clean (110) facet of RuAl, ordered monolayer of the carboxylic acid C19H38O2 (R-COOH → RCOO* + ½ H2, R = octadecyl) / optB88-vdW on rev-vdW-DF2 geometries (remark: this kind of calculation missed its lab check; r2SCAN+rVV10's magnetism here may be an artefact) / surface coverage that minimizes the energy per molecule (out of 3.19, 3.99 and 5.32) 5.32 molecules/nm²